First-principles data

According to HSE06@PBE, Cd2Sb2O7 [Fd-3m, No. 227] has a calculated Eg (direct) of 1.972 eV.

At the PBE+U level, La3Fe5GeO14 [P3, No. 143] shows a lattice constant a of 8.278 Å and a lattice constant c of 5.241 Å.

At the PBEsol level, Rb4RuS4 [P-43m] shows a volume of 31.3 Å³ per atom.

According to MS2, FePt2 [P-3m1, No. 164] has a magnetic moment per atom of 1.25 μB/atom.